* ordered In0.125Al0.875N [Cm, No. 8], Cl interstitial defect (Cl(i)), ordered alloy: HSE06 hybrid DFT (remark: a lower state may be missing; not converged with the cell's size; a charge may not be stable; the host's gap may be too narrow; this method missed its lab check) donor level (+/0) above E_v 3.05 eV, donor level (+/0) below E_c 1.50 eV, acceptor level (0/−) above E_v 3.15 eV, acceptor level (0/−) below E_c 1.40 eV
* otherwise H-covered 3C-SiC(001)-2×1, gain peak (mostly the Si-H stretch of SiH bonded to two C and Si) in the infrared difference spectrum (after less before, reacting groups only, field normal to the surface, 20 cm-1 line width) of the step C2H2(g) → C2H2* (at the two atoms of one dimer (bare Si and bare Si)), cell area 1.5 nm²: r2SCAN+rVV10 (remark: not checked against measurements; the product may have lower forms) infrared intensity per cell of a single line as high as the gain peak 12 km/mol
* interstitially incorporated C close to where the SiO2 film meets the 4H-SiC(11-20) substrate, in SiO2 (amorphous), d = 2.2 Å from interface 1, bonded neighbours 1 O + 1 Si and 1 O + 2 Si in charge states +2 and -2, respectively: r2SCAN meta-GGA (remark: one site in one model; includes a wider rearrangement of the stack; the same calculation in HSE06 missed its lab check) +1/0 CTL referenced to the 4H-SiC VBM 0.03 eV
* CF3COOH adsorbed on amorphous SiO2 with 4.1 F per nm², coverage 0.69 per nm², intact: r2SCAN+rVV10 (remark: one small patch, and a learned potential made the glass; the surface is metastable, as it has a lower form) shortest O-H···O hydrogen bond length, from the adsorbate's H to the acceptor 1.82 Å, largest O-H bond length change upon adsorption 0.013 Å, largest C-F bond length change upon adsorption 0.009 Å, largest C-O bond length change upon adsorption -0.006 Å